Simulation summary

crystal & space group & theory & result \\
\hline
Ag$_{2}$CsPSe$_{4}$ & I222 & HSE06 & computed energy band gap 1.63 eV \\
Rh$_{2}$PdTe$_{6}$ & C2/m & r2SCAN+rVV10 & E$_{form}$ -0.41 eV per atom \\
Rh$_{2}$Sr$_{2}$As$_{2}$N & C2/m & r2SCAN & unscreened Drude ħω_p 3.45 eV; smallest eigenvalue of the unscreened plasma frequency tensor 2.28 eV; lowest bulk plasmon energy 14.15 eV; LSPR quality factor −ε′/ε″ (λ = 633 nm) 0.16; solar energy absorption of an opaque layer 50 %; VLT (10 nm film) 43 % \\
PuPb$_{2}$CaO$_{6}$ & P2$_{1}$/c & HSE06 & computed energy band gap 2.34 eV \\